Simulation summary

At the r2SCAN+rVV10 level, a free-standing (001) film of 2 cation layers cut from monoclinic (P21/c) HfO2 (with 2 × (O replaced by 2 F) on each face per 26 Å² cell) (remark: not checked against measurements) shows a mean nearest-neighbor cation–anion distance in cation layer 1 from the surface (two-face average) of 2.082 angstrom.